DFT results

Calculations on tetrakis(dimethylamido)hafnium adsorbed on a full inhibitor layer of (dimethylamino)dimethyl(3,3,3-trifluoropropyl)silane (bound by SiMe2(C2H4CF3)(NMe2) → SiC6H13NF3* + CH3*; 1.3 per nm²), less one molecule per cell, on W (110), bare (in-plane cell area 1.48 nm², pressure of the gas 10 Pa) with transition-state theory on r2SCAN+rVV10 (remark: not checked against measurements; with estimated vibrations) yield a log10 θ_mol,eq (fractional, non-reactive) at 250 °C of 0.0.
With rev-vdW-DF2//r2SCAN+rVV10, we obtain for the reaction Ru(acac)3 → Ru(acac)2* + acac* (Ru(acac)3 = tris(acetylacetonato)ruthenium) at a full inhibitor layer of (dimethylamino)trimethylsilane (bound by SiMe3(NMe2) → SiC5H14N* + ½ H2; 1.9 per nm²) on Ru (0001), bare (1.57 nm² supercell) (remark: not checked against measurements; from a constrained structure, not a true saddle; the inhibitors move aside, over an unknown barrier) a ΔE_TS (vs. separated reactants) of 3.46 eV, a reaction barrier from the adsorbed state of 4.30 eV and a ΔE_TS, inhibited minus uninhibited surface, each at its best site of 6.58 eV.
Calculations on the reaction C5H13O2Si* + H2O → C5H14O3Si + H* at a full inhibitor layer of trimethoxy(propyl)silane (bound by Si(nPr)(OMe)3 + H* → SiC5H13O2* + CH4O; 1.8 per nm²) on O-terminated TiN(111) with 1 ML O on the sites of the next N layer and H on 1/3 of the O atoms (1.62 nm² supercell) with rev-vdW-DF2//r2SCAN+rVV10 (remark: r2SCAN+rVV10 missed its lab check on layers' densities and losses; other bonds change too) yield a reaction barrier from the adsorbed state of 2.51 eV, a ΔE_TS (vs. separated reactants) of 1.86 eV, a ΔE_rxn (separated reactants → adsorbed products) of -0.11 eV, a reaction energy between isolated reactants and isolated products of 1.16 eV and a desorption energy of the gaseous by-product of 1.27 eV.
Calculations on the reaction N-H* + Ru(C6H6)(chd) → N-Ru(C6H6)(chd·H)* (Ru(C6H6)(chd) = (benzene)(1,3-cyclohexadiene)ruthenium) on β-Si3N4(0001) with surface group densities of 6.0 nm⁻² (OH) and 6.0 nm⁻² (NH) (in-plane cell area 1.50 nm², pressure of the gas 10 Pa) with transition-state theory on rev-vdW-DF2//r2SCAN+rVV10 (remark: this method missed its lab check on sticking probabilities; a higher saddle may lie on the way; a lower path may exist; a spin crossing wasn't calculated; other bonds change too; the saddle may be that of another motion; the slab has a lower form; with estimated vibrations) yield a log10 of the forward rate constant from the adsorbed state (s⁻¹) at 250 °C of -20.3.
With HSE06-D3(BJ)//r2SCAN+rVV10, we obtain for the reaction O-H* + Ni(dmap)2 → O-Ni(dmap)* + Hdmap (Ni(dmap)2 = bis(1-dimethylamino-2-propoxo)nickel) on methylated a-SiO2 slab modeling SiOCH, bearing 2.8 Si-CH3 groups and 1.4 OH groups per nm² (1.45 nm² supercell) (remark: not checked against measurements; one patch of a glass that a learned potential made; the slab may have a lower form) a ΔE_rxn (separated reactants → adsorbed products) of -1.47 eV, a reaction energy between isolated reactants and isolated products of -0.22 eV and a desorption energy of the gaseous by-product of 1.24 eV.
With transition-state theory on r2SCAN+rVV10, we obtain for the reaction MoF6 → MoF4* + F* + F* at a full inhibitor layer of pyridine (bound by pyridine → C5H4N* + ½ H2; 4.6 per nm²), less one molecule per cell, on bare Mo(110) (1.54 nm² cell, gas at 10 Pa) (remark: not checked against measurements; an unconfirmed saddle; the inhibitors move aside, over an unknown barrier; the product can fall back, so it assumes a further step that takes 1 s; with estimated vibrations) a base-10 logarithm of the per-site net rate in s⁻¹ at 250 °C, assuming no competing reactions of 4.2, a base-10 logarithm of the per-site net rate in s⁻¹ at 400 °C, assuming no competing reactions of 3.9 and a base-10 logarithm of the per-site net rate in s⁻¹ at 550 °C, assuming no competing reactions of 3.4.
Calculations on the reaction [C4H9S]* + Ru(tmm)(CO)3 → [C4H9S]Ru(tmm)(CO)2* + CO (Ru(tmm)(CO)3 = tricarbonyl(trimethylenemethane)ruthenium) at a full inhibitor layer of butanethiol (bound by BuSH → C4H9S* + ½ H2; 6.1 per nm²) on bare Cu(111) (1.48 nm² cell, gas at 10 Pa) with transition-state theory on r2SCAN+rVV10 (remark: not checked against measurements; from a constrained structure, not a true saddle; with estimated vibrations) yield a log10 of the prefactor of the reaction from the adsorbed state in s⁻¹ at 250 °C of 12.6 and a log10 of the forward rate constant from the adsorbed state (s⁻¹) at 250 °C of -59.9.
With optB88-vdW//r2SCAN+rVV10, we obtain for the reaction O-H* + Hf(OiPr)4 → O-Hf(OiPr)3* + iPrOH (Hf(OiPr)4 = tetraisopropoxohafnium) at a full inhibitor layer of aniline (bound by aniline + OH* → C6H6N* + H2O; 4.2 per nm²) on amorphous HfO2 with 6.7 OH/nm² (1.19 nm² supercell) (remark: not checked against measurements; a surface atom is drawn up, over an unknown barrier; an unconfirmed saddle; one patch of a glass that a learned potential made) a ΔE_TS (vs. separated reactants) of 0.18 eV and a ΔE_TS, inhibited minus uninhibited surface, each at its best site of 2.77 eV.